First-principles data

Formula; Symmetry; Case; Method; Remark; Result
amorphous InGaZnO4; -; "In atom (bonded to 4 O and 1 H; to 6 O without the defect; 1.85 Å from the defect) at interstitial H (charge -1; as H on metal; nearest metals Zn at 1.8 Å, In at 1.8 Å, In at 2.6 Å, In at 3.2 Å and Ga at 3.3 Å)"; HSE06 on r2SCAN geometries; "such values missed their lab check, which had only other elements; a learned potential made the glass; usually not the lowest form at this charge; includes a lasting rearrangement of the glass"; ¹¹⁵In C_Q 156 MHz
fluorinated wurtzite ZnO(10-10), with 11.9 F per nm²; -; ligand transfer F* + CCl4 → Cl* + CFCl3, which hands Cl to a top Zn atom (originally bonded to 4 F and 1 O), 1.34 nm² cell; r2SCAN+rVV10; "this method missed its lab check on barriers; a higher saddle may lie on the way; the product has a lower form; the surface is metastable, as it has a lower form"; effective activation energy Ea,eff (largest uphill climb from any state to a later one, desorption included) 0.69 eV
Si0.5Ge0.5(100)-(2×1), with one H on each dimer atom; -; "O atom (in C3H7O2; bonded to C, and to Si of the surface) of reacted EtCOOH (turned into C3H7O2 (with H from the slab, on Si)), coverage 0.82 per nm²"; r2SCAN ΔSCF on r2SCAN+rVV10 geometries; "not checked against measurements; one random arrangement of the alloy; other products may be lower"; "core-level O 1s binding-energy shift (relative to O bonded to C in gaseous EtCOOH) -1.65 eV; initial-state part of the O 1s shift (relative to O bonded to C in gaseous EtCOOH) 0.79 eV; final-state (screening) part of the O 1s shift (relative to O bonded to C in gaseous EtCOOH) -2.44 eV"
WCl6 on the bare ruthenium (0001) surface; -; coverage 0.99 per nm², intact; rev-vdW-DF2; at best metastable, as a reacted form is lower in r2SCAN+rVV10; shortest adsorbate–surface Cl–Ru distance 2.37 Å
alpha-aluminium oxide; R-3c, rhombohedral; (H_i–O_i) defect complex, charge -1, C1 symmetry, atom: the defect's H, with 1 O as neighbours; DFT (r2SCAN); -; "maximum eigenvalue of the atom's 3×3 on-site Hessian block (all other atoms frozen) 32.3 eV/Å²; second-largest eigenvalue of the single-atom Hessian (all other atoms frozen) 5.59 eV/Å²; self-force constant along the softest principal axis with the rest of the lattice frozen 3.14 eV/Å²; EZP(H) − EZP(D) in the harmonic approximation 90 meV"
C16 copper dialuminide; -; -; RPBE + Boltzmann transport; the same calculation in r2SCAN missed its lab check; "phonon-limited electron mean free path at 295 K along the a axis, calculated as ρλ divided by the phonon-limited resistivity 14.5 nm; electron mean free path λ along c at 295 K, from the ρλ product and the phonon-limited resistivity 12.2 nm; λe along a (current-weighted, T = 295 K) 15.6 nm; electron mean free path along [001], weighted by contribution to the current, at 295 K 13.5 nm"
loss of one F atom from adsorbed SiClF3 to the Ni/Si-terminated NiSi(111) surface, leaving SiClF2* and F*; -; -; r2SCAN+rVV10//rev-vdW-DF2; not checked against measurements; reaction energy with each species adsorbed separately -1.25 eV
monoclinic HfO2; P21/c; C on O's site next to Sn on Hf's site, charge +4, at a 3-fold site of O, C1 symmetry, local vibrational mode: the 3rd highest of 3, mostly of atoms other than the defect's C; RPBE at r2SCAN's lattice; its lab check passed, but had no case like this; mode frequency (harmonic) 1055 1/cm
the gas-phase reaction Ge2H6 → GeH2 + GeH4; -; -; ωB97M(2)//PBE0-D3(BJ); not checked against measurements; reaction enthalpy ΔHr at T = 298 K 180.3 kJ mol⁻¹
gas-phase dissociation AlMe2(hfac)⁺ → AlMe(hfac)⁺ + CH3; -; hfac: hexafluoroacetylacetonato; ωB97M-V//ωB97X-D3(BJ); not checked against measurements; ΔE_diss(0 K) 0.73 eV
rutile titania; -; Zn_Ti, charge -2, atom: Ti with 6 O at 1.88 to 2.00 Å, 2.9 Å from the defect; PBEsol ΔSCF on r2SCAN geometries; such values missed their lab check, which had only other elements; ΔBE(Ti 2p) vs. defect-free bulk -0.15 eV
the reaction Ni(Me-amd)* → Ni(CH3NC(CH3)NCH2)* + H* on Ni(111); -; Me-amd: N,N'-dimethylacetamidinate; optB88-vdW//rev-vdW-DF2; this method puts whole depositions too far uphill; reaction energy with each species adsorbed separately -0.03 eV